{"compound": "MnSe", "space_group": "P63mc", "system": "(10-10) surface, 7.2 Å film", "method": "PBEsol+DMFT", "remark": "not the ground state", "largest lasting moment of a d shell in the paramagnet [μB]": 4.833, "largest instantaneous moment of a d shell [μB]": 4.851}
{"compound": "Y2PtIn", "space_group": "P4/mmm", "system": "(110) surface, 10.0 Å film", "method": "r2SCAN", "density of states within about 0.2 eV of the Fermi level [states/eV per atom]": 0.584}
{"compound": "(110)-oriented ordered FeGa0.2Al0.8 surface", "space_group": "#123", "system": "4.0 Å thick film", "method": "HSE06", "density of states within about 0.2 eV of the Fermi level [states/eV per atom]": 0.182, "spin polarisation near the Fermi level [%]": 48.88, "largest spin moment on one atom [μB]": 3.015}
{"compound": "(11-20)-oriented Al4 Ir1 Ni2 Rh1 surface", "space_group": "#166", "system": "8.3 Å thick film", "method": "r2SCAN", "work function [eV]": 4.9}
{"compound": "LaYIrZn", "space_group": "F-43m", "system": "Ba substituting for La, 1 in 8", "method": "r2SCAN", "density of states within about 0.4 eV of the Fermi level [states/eV per atom]": 0.549}
{"compound": "La1 S6 Y3", "space_group": "#11", "method": "r2SCAN", "volume [Å³ per atom]": 24}
{"compound": "As4 Hf2 Pd4 Ti1", "space_group": "#6", "system": "point defect Te_As (next to 2 Hf, 4 Pd and 1 Ti), 1 out of 16", "method": "r2SCAN", "substitution energy [eV]": 0.4}
{"compound": "(11-20)-oriented Co3 Pd1 Pt1 surface", "space_group": "#160", "system": "7.9 Å thick film", "method": "PBEsol", "work function [eV]": 4.8}